{"formula": "zinc-blende GaP", "case": "Cu dopant on a Ga site, charge -1, spin 1/2, about C1 symmetry, nucleus: P with 1 Cu at 2.29 Å and 3 Ga at 2.32 to 2.35 Å, 2.29 Å from the atom with the most spin", "xc": "r²SCAN on HSE06 geometries", "net spin on the atom (in its Voronoi cell) [electrons]": 0.052}
{"formula": "zinc-blende Si0.5Ge0.5", "sg": "F-43m, cubic", "case": "Zn dopant on a Si site, an ordered alloy, charge 0, spin 1, about C3v symmetry, nucleus: Si with 4 Ge at 2.40 to 2.41 Å, 2.4 Å from the atom with the most spin, mean of 6 alike", "xc": "DD-PBE0 on HSE06 geometries", "remark": "probably depends on the cell's size", "net spin on the atom (in its Voronoi cell) [electrons]": 0.032}
{"formula": "4H-SiC", "sg": "P63mc, hexagonal", "case": "S-vacancy pair (S_C–V_Si), 4H polytype, charge +1, spin 3/2, on the hexagonal site of Si and the quasi-cubic site of C, about Cs symmetry, nucleus: Si with 4 C at 1.84 to 1.89 Å, 1.84 Å from the atom with the most spin, mean of 4 alike", "xc": "DD-PBE0 on HSE06 geometries", "remark": "a state with opposed spins is lower; the ground state is unsure", "net spin on the atom (in its Voronoi cell) [electrons]": 0.011}
{"formula": "monoclinic ZrO2", "sg": "P21/c, monoclinic", "case": "N-F pair (N_O–F_i), charge -1, spin 1/2, on the O site with 3 Zr at a mean 2.09 Å, about C1 symmetry, nucleus: Zr with 6 O at 2.08 to 2.32 Å, 1 N at 2.12 Å and 1 F at 2.28 Å, 2.12 Å from the atom with the most spin", "xc": "DFT-HSE06", "remark": "this charge is never the stable one", "net spin on the atom (in its Voronoi cell) [electrons]": 0.006, "net s spin on the atom (in its PAW sphere) [electrons]": 0.001, "net p spin on the atom (in its PAW sphere) [electrons]": 0.001, "net d spin on the atom (in its PAW sphere) [electrons]": 0.003, "net f spin on the atom (in its PAW sphere) [electrons]": 0.001}
{"formula": "monoclinic HfO2", "case": "Ca-Sn pair (Ca_Hf–Sn_Hf), charge -1, spin 1/2, about C1 symmetry, nucleus: Hf with 7 O at 2.04 to 2.21 Å, 3.14 Å from the atom with the most spin", "xc": "PBEsol on HSE06 geometries", "remark": "this charge is never the stable one", "net spin on the atom (in its Voronoi cell) [electrons]": -0.004}
{"formula": "diamond cubic Si", "sg": "Fd-3m", "case": "Au on Si's site next to Se on Si's site, charge +1, spin 1, about C3v symmetry, nucleus: Si with 3 Si at 2.33 to 2.34 Å and 1 Au at 2.40 Å, 2.4 Å from the atom with the most spin, mean of 3 alike", "xc": "DFT-HSE06", "remark": "the ground state is unsure", "net spin on the atom (in its Voronoi cell) [electrons]": 0.264, "net s spin on the atom (in its PAW sphere) [electrons]": 0.012, "net p spin on the atom (in its PAW sphere) [electrons]": 0.096, "net d spin on the atom (in its PAW sphere) [electrons]": 0.004}
{"formula": "diamond-cubic Ge", "sg": "Fd-3m", "case": "Au on Ge's site, at the measured lattice, charge -2, spin 1/2, about Cs symmetry, nucleus: Au with 4 Ge at 2.42 to 2.45 Å, part of the defect, 2.45 Å from the atom with the most spin", "xc": "DD-PBE0 on HSE06 geometries", "remark": "sensitive to the k-mesh", "net spin on the atom (in its Voronoi cell) [electrons]": 0.152}
{"formula": "beta-Si3N4", "sg": "P63/m", "case": "Ge on Si's site next to P on Si's site, charge 0, spin 1/2, about C1 symmetry, nucleus: P with 4 N at 1.57 to 1.67 Å, part of the defect, 3.07 Å from the atom with the most spin", "xc": "r²SCAN on HSE06 geometries", "remark": "this charge is never the stable one", "net spin on the atom (in its Voronoi cell) [electrons]": 0.053}
{"formula": "hexagonal La2O3", "sg": "P-3m1, trigonal", "case": "F-vacancy pair (F_O–V_O), charge -3, spin 1, on the O site with 6 La at a mean 2.73 Å and the O site with 4 La at a mean 2.39 Å, about C1 symmetry, nucleus: La with 5 O at 2.35 to 3.01 Å and 1 F at 2.91 Å, with the most spin", "xc": "DD-PBE0 on HSE06 geometries", "remark": "the ground state is unsure", "net spin on the atom (in its Voronoi cell) [electrons]": 0.357}
{"formula": "C-type Y2O3", "case": "Ni dopant on an Y site, charge -2, spin 1/2, on the Y site with 6 O at a mean 2.28 Å, about C1 symmetry, nucleus: Y with 6 O at 2.22 to 2.33 Å, 3.24 Å from the atom with the most spin", "xc": "r²SCAN on HSE06 geometries", "net spin on the atom (in its Voronoi cell) [electrons]": -0.015}
{"formula": "zinc-blende InP", "sg": "F-43m", "case": "O on P's site next to Si on In's site, charge +1, spin 1/2, about Cs symmetry, nucleus: P with 4 In at 2.54 to 2.57 Å, 2.54 Å from the atom with the most spin, mean of 2 alike", "xc": "r²SCAN on HSE06 geometries", "remark": "this charge is never the stable one", "net spin on the atom (in its Voronoi cell) [electrons]": 0.053}
{"formula": "low quartz (SiO2)", "case": "Al-Na pair (Al_Si–Na_i), charge +1, spin 1/2, about C1 symmetry, nucleus: Si with 4 O at 1.60 to 1.62 Å, 3.57 Å from the atom with the most spin", "xc": "PBEsol on HSE06 geometries", "remark": "HSE06, which gave the structure, may spread the hole too far", "net spin on the atom (in its Voronoi cell) [electrons]": 0.000}
{"formula": "alpha-Al2O3", "sg": "R-3c", "case": "Hf on Al's site next to a vacancy of O, charge -1, spin 1, about C1 symmetry, nucleus: Hf with 5 O at 2.09 to 2.40 Å, part of the defect and with the most spin", "xc": "PBEsol on HSE06 geometries", "remark": "the ground state is unsure", "net spin on the atom (in its Voronoi cell) [electrons]": 0.912}
{"formula": "anatase TiO2", "sg": "I41/amd", "case": "vanadium (V, which isn't a vacancy) on Ti's site, charge +2, spin 1/2, about C1 symmetry, nucleus: Ti with 6 O at 1.88 to 2.23 Å, 2.23 Å from the atom with the most spin", "xc": "DD-PBE0 on HSE06 geometries", "remark": "a lower, rearranged state exists", "net spin on the atom (in its Voronoi cell) [electrons]": -0.009}
{"formula": "beta-Ga2O3", "case": "Re dopant on a Ga site, charge +3, spin 1/2, on the Ga site with 6 O at a mean 2.00 Å, about Cs symmetry, nucleus: Re with 6 O at 1.86 to 2.02 Å, part of the defect and with the most spin", "xc": "DD-PBE0 on HSE06 geometries", "net spin on the atom (in its Voronoi cell) [electrons]": 0.748}
{"formula": "ordered Hf0.5Zr0.5O2", "sg": "Pc, monoclinic", "case": "Ta-vacancy pair (Ta_Hf–V_O), polar orthorhombic phase, Hf and Zr in alternate (001) planes, charge -2, spin 1/2, on the O site with 1 Hf and 2 Zr at a mean 2.11 Å, about C1 symmetry, nucleus: Zr with 6 O at 2.03 to 2.31 Å, 3.06 Å from the atom with the most spin", "xc": "PBEsol on HSE06 geometries", "net spin on the atom (in its Voronoi cell) [electrons]": 0.083}